r2SCAN+rVV10 run on amorphous BN with sp² bonding, reaction B-N + H2S → B-SH + H-N of one molecule with one B-N bond, initial state with the molecule next to one typical site: 1.51 Å bond, target B with 3 N neighbors, leaving N with 3 B neighbors, angles to the bond 102° and 125° (remark: the glass is a bond-switching model) finished: Bader effective charge of the B being attacked = 2.27 e, net Bader charge on the departing N = -2.25 e, net Bader charge on the reacting molecule's S = 0.04 e, transferred-H Bader charge = 0.02 e